Computed values

Q: What does GGA-PBE give for tetragonal ordered Sc0.25Ga0.25Al0.5N (P-42m)?
A: The ΔEf is -1.19 eV per atom.